Computed values

Co5Al4Si (P4/mmm) / r²SCAN / elastic stiffness C11 314 GPa / elastic stiffness C12 135 GPa / elastic stiffness C13 152 GPa / elastic stiffness C33 298 GPa / elastic stiffness C44 154 GPa / elastic stiffness C66 154 GPa